## NiAl (nickel monoaluminide) (Pm-3m, cubic), surface step running in the [011] direction on the (100) facet with aluminum termination, unreconstructed, one layer high, from the vicinal (6 -1 1) surface with terraces 12.2 Å wide, second lowest-energy edge termination in PBEsol at midway chemical potentials, whose least coordinated atom is Al with 6 neighbours, stoichiometric, for the Ni atom with 10 neighbours within 2.98 Å
PBEsol results
outward displacement from the bulk position normal to the vicinal surface: -0.01 Å
mean bond strain with respect to the bulk crystal: -1.9 %
centroid of the occupied d-projected DOS with respect to EF: -2.55 eV